Calculated properties

At the r2SCAN+D3(BJ) level, ordered ZrS$_{0.5}$Se$_{1.25}$Te$_{0.25}$ (P3m1) (-0.75% isotropic strain within the (0001) plane) shows a DOS within ~0.4 eV of E$_F$ of 0.195 states/eV per atom, a strain energy E$_s$ of 1.363 meV/atom and an avg. in-plane stress (+ = tension) of -1.042 GPa.

At the DFT (r2SCAN) level, C$_4$NV$_5$ (R-3m) shows a DOS within ~0.2 eV of E$_F$ of 0.613 states/eV per atom, a Hill shear modulus of 212.9 GPa, an isotropic Young's modulus in the Voigt–Reuss–Hill (VRH) scheme of 523.4 GPa, a single-crystal elastic constant C11 of 607.2 GPa, a single-crystal elastic constant C12 of 171.5 GPa and a single-crystal elastic constant C13 of 189.7 GPa.

According to HSE06@PBE, CsCdCO$_3$H (P-6m2) has a calculated bandgap of 2.3 eV.

At the DFT (r2SCAN) level, Ti3Nb4N7 (R-3m) (at 3 GPa) shows a volume strain ε$_V$ of -0.947 %.

According to DFT-PBEsol, Sc2InAlN4 (Cm) has a lowest ω$_{opt}$(Γ) (< 0 if imaginary) of 149.5 cm-1, an ε$_∞$ (isotropic average) of 8.734 and a zero-frequency electronic refractive index (directional average) of 2.955.

At the PET-OMat-S (machine-learned potential) level, Fe$_2$Ir$_7$MnNi$_2$ (Cmm2) shows a lowest ω$_{opt}$(Γ) (< 0 if imaginary) of 78.43 cm-1.

According to DFT (r2SCAN), Ba$_2$Bi$_2$O$_5$ (P2$_1$/c) (under uniaxial strain of +0.75% in the [010] direction) has a maximum first-shell Ba–neighbour separation r$_{max}$ of 3.176 Å and an average Poisson strain of -0.368 %.

According to TM, ordered CuBa$_{0.5}$Sr$_{0.25}$Ca$_{0.25}$Bi (C2/m) has a DOS within ~0.4 eV of E$_F$ of 0.216 states/eV per atom.

According to DFT-PBEsol, Pd9CuSn2 (P4/mmm) (+1% uniaxial strain along [110]) has an average volume per atom of 15 Å³ per atom.

According to HSEsol, Co$_2$HfMg (Fm-3m) has a calculated bandgap of 0.0 eV.

According to DFT (r2SCAN), Ba2IrO4 (I4/mmm) (+1.6% biaxial strain in the (100) plane) has a DOS within ~0.2 eV of E$_F$ of 0.496 states/eV per atom, a strain energy E$_s$ of 4.634 meV/atom and an avg. in-plane stress (+ = tension) of 2.906 GPa.

At the MACE-MPA-0 (machine-learned potential) level, Ni$_5$Sc$_4$Zr (P4/mmm) shows a formation enthalpy of -0.5 eV atom⁻¹.

At the PET-OMat-S (machine-learned potential) level, Fe$_4$GaIr$_2$Sn (P-4m2) (with the lattice vectors of Fe$_4$Ir$_2$GaGe) shows a Hill shear modulus of 68.16 GPa, an isotropic Young's modulus in the Voigt–Reuss–Hill (VRH) scheme of 184.0 GPa, a single-crystal elastic constant C11 of 336.7 GPa, a single-crystal elastic constant C12 of 82.75 GPa, a single-crystal elastic constant C13 of 188.8 GPa and a single-crystal elastic constant C33 of 247.7 GPa.

At the DFT (r2SCAN) level, MoRu$_8$ (I4/mmm) (remark: doubtful: it includes the strain energy of another functional's geometry) shows a formation enthalpy of 0.1 eV atom⁻¹.

According to HSE06+BSE, H4GeNCl3 (R3) has an E$_b$ (lowest direct exciton) of 0.670 eV, an optical gap (lowest bright exciton) of 3.039 eV, a threshold energy for strong absorption (10 per micrometer) of 2.892 eV, a reflectance at 589 nm of 12.40 % and a refractive index at 589 nm of 2.087.

At the DFT (LDA) level, Cu$_3$Li (Pm-3m) shows a formation enthalpy of 0.0 eV atom⁻¹.

At the HSE12s level, HfV$_5$ (P2/m) (with the lattice vectors of TiV$_5$) (remark: doubtful: it relaxed to a cell whose proportions differ from the given one's by over 8%) shows a calculated bandgap of 0.0 eV.

At the DFT-PBEsol level, Mg$_3$Nb$_6$O$_{11}$ (P-3m1) (+1.5% isotropic strain within the (10-10) plane) shows a strain energy E$_s$ of 5.341 meV/atom and an avg. in-plane stress (+ = tension) of 5.109 GPa.

According to MACE-MPA-0 (machine-learned potential), S$_3$Sc$_2$Y (P-3m1) has a K$_0$ of 94 GPa.

According to DFT-PBEsol, NiRh$_2$Sr$_2$ (Immm) has a formation enthalpy of -0.1 eV atom⁻¹.

At the hybrid DFT (HSE06) level, ScGa3Al3N7 (Cm) shows a calculated minimum direct band gap of 4.133 eV.

At the DFT (r2SCAN) level, Co$_3$Cu$_6$TiZr$_2$ (Fmmm) (+0.8% isotropic strain within the (001) plane) shows an average volume per atom of 13 Å³ per atom.

According to v2-sregTM, Ba$_2$O$_7$PbSn$_2$ (I4/mmm) (10 GPa) has a calculated bandgap of 3.2 eV.

According to optPBE-vdW, Cu$_6$InSn (P-6m2) (+1.5% isotropic strain within the (0001) plane) has a DOS within ~0.2 eV of E$_F$ of 0.317 states/eV per atom, a strain energy E$_s$ of 2.523 meV/atom and an avg. in-plane stress (+ = tension) of 1.847 GPa.